First-principles data

| compound | space group | case | functional | remark | result |
|---|---|---|---|---|---|
| monoclinic hafnium oxide | #14 | complex of hafnium-site indium and oxygen-site fluorine, q = -1, S = 1/2, 3-fold coordinated O site with a mean Hf–O distance of 2.08 Å, approximate C1 symmetry | HSE | this charge is never the stable one | net spin on all the F atoms 0.06 electrons; net spin on all the Hf atoms 0.14 electrons; net spin on all the In atoms 0.41 electrons; net spin on all the O atoms 0.39 electrons |
| monoclinic zirconia | - | complex of a fluorine interstitial and zirconium-site titanium, charge state -2, total spin 1/2, approximate point group C1 | r2SCAN on HSE06 geometries | - | net spin on all the F atoms 0.00 electrons; net spin on all the O atoms 0.08 electrons; net spin on all the Ti atoms 0.87 electrons; net spin on all the Zr atoms 0.05 electrons |
| cassiterite (tin dioxide) | - | complex of tin-site zinc and oxygen-site fluorine, q = 0, S = 1/2, approximate Cs symmetry | DD-PBE0 on HSE06 geometries | - | net spin on all the F atoms 0.00 electrons; net spin on all the O atoms 1.02 electrons; net spin on all the Sn atoms -0.01 electrons; net spin on all the Zn atoms 0.00 electrons |